First-principles data

r2SCAN+rVV10 with HSE06 band edges predicts that an Er dopant on a Mg site in ordered MgSe0.75S0.25 [Pmn2_1] (crystallographic site 4b, atomic coordinates (0.24, 0.67, 0.0)) (remark: further charges may be stable) has a N_unpaired (excluding 4f, q = +1) of 0.00 and a N_unpaired (excluding 4f, q = 0) of 1. r2SCAN with HSE06 band edges predicts that Al on the Ta site in alumotantite (AlTaO4) (remark: further charges may be stable) has a (2−/−) defect level above the top of the valence band of 1.76 eV and a (2−/−) defect level below the bottom of the conduction band of 3.19 eV.